DFT results

orthorhombic Pd1 Pt3 V2 (100) surface in Cmmm, 7.7 Å film / HSE (remark: doubtful: it includes the strain energy of another functional's geometry) / surface energy γ 2.26 J/m2
tetragonal C7 Hf3 Nb1 Ta3 in I4mm / BEEF-vdW / average DOS within approximately ±0.4 eV of the Fermi level 0.276 states/eV per atom
tetragonal Cu1 O6 Ru1 Sr2 in I4/m / GGA-PBEsol / bulk modulus 135 GPa
monoclinic Cr1 Mo8 W2 (100) surface in C2/m, 22.9 Å film / GGA-PBEsol / average DOS within approximately ±0.2 eV of the Fermi level 0.714 states/eV per atom